AlI3(a) → AlI2(a) + I(a) on the Al-terminated (10-11) face of Ni2Al3; harmonic transition-state theory on optB88-vdW//rev-vdW-DF2 (remark: the same calculation in rev-vdW-DF2 missed its lab check on barriers; it probably has a faster way to split); decadic logarithm of the forward rate coefficient in s⁻¹ at 200 °C 10.1; decadic logarithm of the forward rate coefficient in s⁻¹ at 300 °C 10.6; decadic logarithm of the forward rate coefficient in s⁻¹ at 400 °C 10.9; log₁₀(k_−1/s⁻¹), reverse step, per site with θ = 1 for each reacting adsorbate, T = 300 °C 9.6; log₁₀ of the surface reaction probability per collision from the gas phase at 300 °C 0.0
reaction Ru(Me-amd)2(CO)2* → Ru(Me-amd)(CO)2* + Me-amd* on Ru(10-15) precovered with 1.8 Me-amd per nm², 1.69 nm² cell, Me-amd: N,N'-dimethylacetamidinate; harmonic transition-state theory on rev-vdW-DF2 (remark: this method missed its lab check on clean surfaces' barriers; the barrier may be far too high, as the path may not begin at the reactant's lowest pose; may be too fast, as any rise to the separated fragments isn't counted); decadic logarithm of the forward rate coefficient in s⁻¹ at 200 °C 10.2; decadic logarithm of the forward rate coefficient in s⁻¹ at 300 °C 10.9; decadic logarithm of the forward rate coefficient in s⁻¹ at 400 °C 11.4; base-10 logarithm of the reaction probability per incident gas molecule at 300 °C, if not blocked by the layer 0.0
SiH2I2* → SiH2I* + I* on Si-terminated PtSi(011) (b < a < c) with 17.7 Pt nm⁻² preadsorbed, in-plane cell area 1.58 nm²; harmonic transition-state theory on RPBE//rev-vdW-DF2 (remark: an adsorbed state may be short-lived; it may split as it lands; the saddle is mainly another motion than the bond's breaking; further bonds break past the saddle); decadic logarithm of the forward rate coefficient in s⁻¹ at 200 °C 10.6; decadic logarithm of the forward rate coefficient in s⁻¹ at 300 °C 10.9; decadic logarithm of the forward rate coefficient in s⁻¹ at 400 °C 11.1
the reaction CoH(PF3)4* → CoH(PF3)3* + PF3* on Si-terminated CoSi2(111) precovered with 2.7 N(CH3)2 per nm², 1.49 nm² cell; harmonic transition-state theory on rev-vdW-DF2 (remark: this method missed its lab check on clean surfaces' barriers; may be too fast, as any rise to the separated fragments isn't counted); decadic logarithm of the forward rate coefficient in s⁻¹ at 200 °C -0.2; decadic logarithm of the forward rate coefficient in s⁻¹ at 300 °C 2.2; decadic logarithm of the forward rate coefficient in s⁻¹ at 400 °C 3.9; base-10 logarithm of the reaction probability per incident gas molecule at 300 °C, if not blocked by the layer -8.7
Al(C2H5)3* → Al(C2H5)2* + C2H5* on Al/Al3Ta(110) (Al-terminated substrate, 17.2 added Al/nm²), in-plane cell area 1.4 nm²; harmonic transition-state theory on r²SCAN+rVV10//rev-vdW-DF2 (remark: the same calculation in rev-vdW-DF2 missed its lab check on clean surfaces' barriers; the surface itself rearranges; may be too fast, as any rise to the separated fragments isn't counted); decadic logarithm of the forward rate coefficient in s⁻¹ at 200 °C 8.8; decadic logarithm of the forward rate coefficient in s⁻¹ at 300 °C 9.4; decadic logarithm of the forward rate coefficient in s⁻¹ at 400 °C 9.8; log₁₀ of the surface reaction probability per collision from the gas phase at 300 °C -0.6
(CH3)3CNH2* → (CH3)3CNH* + H* on Mo(110) precovered with 1.8 CH2CHCHCH2/nm², in-plane cell area 1.12 nm²; harmonic transition-state theory on rev-vdW-DF2 (remark: this method missed its lab check on clean surfaces' barriers; the layer has a lower arrangement that the search missed; may be too fast, as any rise to the separated fragments isn't counted); decadic logarithm of the forward rate coefficient in s⁻¹ at 200 °C 7.6; decadic logarithm of the forward rate coefficient in s⁻¹ at 300 °C 8.5; decadic logarithm of the forward rate coefficient in s⁻¹ at 400 °C 9.1
elementary step NO* → N* + O* on the (100) surface of HfN with mixed Hf/N termination; harmonic transition-state theory on rev-vdW-DF2 (remark: this method missed its lab check on barriers; the path may rise further; only an estimate, as no saddle converged); decadic logarithm of the forward rate coefficient in s⁻¹ at 200 °C 10.0; decadic logarithm of the forward rate coefficient in s⁻¹ at 300 °C 10.5; decadic logarithm of the forward rate coefficient in s⁻¹ at 400 °C 10.8; log₁₀(k_−1/s⁻¹), reverse step, per site with θ = 1 for each reacting adsorbate, T = 300 °C -0.3
the reaction Ir(chd)* → Ir(cyclo[CH2CHCHCHCHCH])* + H* on Ir(211), chd: 1,3-cyclohexadiene; harmonic transition-state theory on rev-vdW-DF2 (remark: this method missed its lab check on barriers; the barrier may be far too high, as the path may not begin at the reactant's lowest pose); decadic logarithm of the forward rate coefficient in s⁻¹ at 200 °C 10.0; decadic logarithm of the forward rate coefficient in s⁻¹ at 300 °C 10.5; decadic logarithm of the forward rate coefficient in s⁻¹ at 400 °C 10.9; log₁₀(k_−1/s⁻¹), reverse step, per site with θ = 1 for each reacting adsorbate, T = 300 °C 4.6
F loss from NbF5* to give NbF4* and F* on the Si-terminated (10-12) facet of NbSi2 already carrying 5.2 I adatoms per nm², in-plane cell area 1.53 nm²; harmonic transition-state theory on rev-vdW-DF2 (remark: this method missed its lab check on clean surfaces' barriers; the saddle is mainly another motion than the bond's breaking; may be too fast, as any rise to the separated fragments isn't counted); decadic logarithm of the forward rate coefficient in s⁻¹ at 200 °C 7.8; decadic logarithm of the forward rate coefficient in s⁻¹ at 300 °C 8.6; decadic logarithm of the forward rate coefficient in s⁻¹ at 400 °C 9.1
reaction AlH(CH3)2* → Al(CH3)2* + H* on Al-terminated γ-TiAl(110) precovered with 17.5 F per nm², in-plane cell area 1.37 nm²; harmonic transition-state theory on RPBE//rev-vdW-DF2 (remark: the surface itself rearranges; an adsorbed state may be short-lived; it may split as it lands; the layer has a lower arrangement that the search missed; the barrier may be too high, as the path starts above the reactants' lowest state; the layer rearranges into a higher form than its reference, and a lower one may exist; the search may have missed a lower arrangement of the layer; may include a further rebuilding of the surface); decadic logarithm of the forward rate coefficient in s⁻¹ at 200 °C -4.1; decadic logarithm of the forward rate coefficient in s⁻¹ at 300 °C -1.1; decadic logarithm of the forward rate coefficient in s⁻¹ at 400 °C 0.9
surface reaction SiH3N(CH3)2* → N(CH3)2* + SiH3* over Si-terminated tetragonal MoSi2(112) pre-covered by 16.9 Si atoms per square nanometre, in-plane cell area 1.24 nm²; harmonic transition-state theory on optB88-vdW//rev-vdW-DF2 (remark: the same calculation in rev-vdW-DF2 missed its lab check on clean surfaces' barriers; the surface itself rearranges; the layer has a lower arrangement that the search missed; the layer rearranges into a lower form than its reference; may be too fast, as any rise to the separated fragments isn't counted); decadic logarithm of the forward rate coefficient in s⁻¹ at 200 °C 7.3; decadic logarithm of the forward rate coefficient in s⁻¹ at 300 °C 8.1; decadic logarithm of the forward rate coefficient in s⁻¹ at 400 °C 8.7
reaction Ti(N(CH3)2)3(Cp)* → Ti(cyclo[CCHCHCHCH])(N(CH3)2)3* + H* on Si-terminated C54-TiSi2(111) precovered with 3.3 N(CH3)2 per nm², in-plane cell area 1.82 nm²; harmonic transition-state theory on optB88-vdW//rev-vdW-DF2 (remark: the same calculation in rev-vdW-DF2 missed its lab check on clean surfaces' barriers; the barrier may be far too high, as the top wasn't joined to the reactant; no saddle, as the path falls straight to the products; may be too fast, as any rise to the separated fragments isn't counted); decadic logarithm of the forward rate coefficient in s⁻¹ at 200 °C -5.6; decadic logarithm of the forward rate coefficient in s⁻¹ at 300 °C -2.5; decadic logarithm of the forward rate coefficient in s⁻¹ at 400 °C -0.3; base-10 logarithm of the reaction probability per incident gas molecule at 300 °C, if not blocked by the layer -13.0